Computed values

When rhombohedral K4Po3 (space group R-3m, No. 166) is calculated with PBEsol, on the structure from r2SCAN+rVV10, the PBEsol high-frequency dielectric constant is 5.26.
When tetragonal LiCuI2 (space group I-42d, No. 122) is calculated with PBEsol, on the structure from r2SCAN, the PBEsol high-frequency dielectric constant is 4.5.